- GaY₅Te₄ [I4/m, tetragonal]: r2SCAN+rVV10 calculated density 5.97 g/cm3, energy relative to the most stable decomposition products 7 meV/atom, cohesive energy 4.94 eV/atom, density of states at the Fermi level 0.36 per eV per atom
- Al₆C₃N₂ [R-3m, rhombohedral]: Boltzmann equation in r2SCAN (remark: without scattering by electrons) κL,max/κL,min at 300 K (r2SCAN, BTE) 1.64, κ_lat along the lowest-conductivity axis (T = 300 K, BTE, r²SCAN) 27.33 W/m-K, average lattice thermal conductivity at 300 K (r2SCAN) 39.01 W/m-K
- Sn₃Zr₁₀Sb₃ [P-62m, hexagonal]: DFT-r2SCAN shear modulus 32 GPa, modulus of elasticity in tension 87 GPa
- Ba2S3 [I41md], (100) surface: DFT-r2SCAN surface energy 0.3 J/m^2
- Ru₃NiZr₄ [Im-3m, cubic]: DFT-r2SCAN bulk elastic modulus 179 GPa
- ZnCu₅P [P4/mmm, tetragonal]: DFT-r2SCAN calculated density 7.81 g/cm3, energy relative to the most stable decomposition products 41 meV/atom, cohesive energy 3.53 eV/atom, density of states at the Fermi level 0.33 per eV per atom
- Zr₃GaN₂ [P6₃/mmc, hexagonal]: phonons alone in r2SCAN, at 300 K electron MFP at 300 K (r²SCAN, incl. SOC correction if any) 3.3 nm, resistivity due to phonon scattering at 300 K, calculated with the r2SCAN functional and any correction for spin-orbit interaction 67.59 μΩ·cm
- In₃Ir₂ [P-3m1, trigonal]: DFT-r2SCAN majority-minus-minority spin polarisation of the current 0.00 %, lowest plasma frequency ωp along any direction 4.14 eV, largest principal plasma frequency 5.90 eV, ρλ 10.8 10⁻¹⁶ Ω m², ρλ figure of merit along the optimum axis 9.1 10⁻¹⁶ Ω m², resistivity times electron mean free path along the axis where the product is largest 17.5 10⁻¹⁶ Ω m²